- ordered Mo0.5W0.5N in No. 187, (11-20) facet, slab thickness = 5.7 Å: PBEsol workfunction 4.5 eV
- ordered MoS1.5Se0.5 in No. 12, ultrathin sheet, 1 monolayer: PBE+D3(BJ) cleavage energy 0.5 J/m²